First-principles data

r2SCAN+rVV10 predicts that the Gd(NO3)(OH)2(10-1) surface in P21 (outermost layer half a plane of O, subsurface N (out of NO), O (out of GdO), O, Gd (out of GdO), O (out of NO), H, H, half a plane of O and 2 O) has an energy of occupied surface states above the valence band maximum of 0.77 eV and a half the trace of the surface stress tensor (tensile positive) of 0.6 N/m. r2SCAN gives the (010) surface of SrPdO3 in C2221 (ending in half a plane of Sr2O2 over 2 O) an energy of occupied surface states above the valence band maximum of 0.26 eV, an onset of empty surface states below the bulk CB edge of 0.21 eV and a half the trace of the surface stress tensor (tensile positive) of 0.3 N/m. r2SCAN+U predicts that the (01-12) surface of ilmenite NiTiO3 in R-3 (ending in O over O and NiTi) has an energy of occupied surface states above the valence band maximum of 0.28 eV and a half the trace of the surface stress tensor (tensile positive) of 0.0 N/m. r2SCAN gives a (100) slab of dibarium trisilicate (Ba2Si3O8) in P21/c (outermost layer O, subsurface Ba) an energy of occupied surface states above the valence band maximum of 0.67 eV, an onset of empty surface states below the bulk CB edge of 0.15 eV and a half the trace of the surface stress tensor (tensile positive) of 0.3 N/m. r2SCAN predicts that the (001) surface of SrCuScTe2S in Cmcm (ending in half a plane of SrCuS over Te) has an energy of occupied surface states above the valence band maximum of 0.13 eV and a half the trace of the surface stress tensor (tensile positive) of 0.2 N/m. r2SCAN+U gives the SrMn(SeO3)2(011) surface in P21/c (outermost layer O, subsurface Mn) an energy of occupied surface states above the valence band maximum of 0.20 eV and a half the trace of the surface stress tensor (tensile positive) of 0.1 N/m. r2SCAN gives the orthorhombic lanthanum indate(110) surface in Pnma (outermost layer O (out of LaO), subsurface half a plane of O, La (out of LaO) and O) an energy of occupied surface states above the valence band maximum of 0.24 eV, an onset of empty surface states below the bulk CB edge of 0.32 eV and a half the trace of the surface stress tensor (tensile positive) of -0.2 N/m. r2SCAN predicts that the Sr2ZnGe2O7(101) surface in P-421m (outermost layer O (out of GeO), subsurface Sr, O, O, Ge (out of GeO) and O) has an energy of occupied surface states above the valence band maximum of 0.45 eV and a half the trace of the surface stress tensor (tensile positive) of 0.3 N/m. r2SCAN+U predicts that a (110) slab of Na2VO(P2O7) in P21/c (outermost layer O, subsurface O and O) has an energy of occupied surface states above the valence band maximum of 0.90 eV, an onset of empty surface states below the bulk CB edge of 0.29 eV and a half the trace of the surface stress tensor (tensile positive) of 0.1 N/m. r2SCAN+U predicts that the farringtonite-type MgCo2(PO4)2(010) surface (outermost layer half a plane of Mg, subsurface O) has an energy of occupied surface states above the valence band maximum of 0.25 eV, an onset of empty surface states below the bulk CB edge of 0.32 eV and a half the trace of the surface stress tensor (tensile positive) of 0.3 N/m. r2SCAN predicts that the monoclinic yttrium oxytungstate(100) surface (outermost layer half a plane of YO2, subsurface O) has an energy of occupied surface states above the valence band maximum of 0.70 eV and a half the trace of the surface stress tensor (tensile positive) of 0.0 N/m. r2SCAN+rVV10 predicts that the (011) surface of KC6HO4Cl2·2H2O in P21/c (ending in H (out of CHO) over O (out of CHO), H2Cl (out of C2H2OCl), H, half a plane of O, C2O (out of C2H2OCl), HO, CH (out of CHO), C, 2 O, HO, C2HCl, CO (out of CHO) and KO) has an energy of occupied surface states above the valence band maximum of 0.21 eV, an onset of empty surface states below the bulk CB edge of 0.12 eV and a half the trace of the surface stress tensor (tensile positive) of 0.0 N/m. r2SCAN+rVV10 predicts that the (001) surface of Ba3Se4I2 in C2/c (ending in half a plane of Se over I) has an energy of occupied surface states above the valence band maximum of 0.33 eV and a half the trace of the surface stress tensor (tensile positive) of 0.6 N/m. r2SCAN predicts that the cubic lanthana(111) surface in Ia-3 (outermost layer 3 O, subsurface 3 O and 3 O) has an energy of occupied surface states above the valence band maximum of 0.34 eV, an onset of empty surface states below the bulk CB edge of 0.30 eV and a half the trace of the surface stress tensor (tensile positive) of 0.4 N/m. r2SCAN predicts that a (001) slab of iron ruthenium oxide FeRuO4 in P21/c (outermost layer O, subsurface O and FeRu) has an energy of occupied surface states above the valence band maximum of 0.11 eV and a half the trace of the surface stress tensor (tensile positive) of 1.4 N/m. r2SCAN predicts that the (001) surface of KYW2O8 in C2/c (ending in O over O and O) has an energy of occupied surface states above the valence band maximum of 0.44 eV and a half the trace of the surface stress tensor (tensile positive) of 1.5 N/m.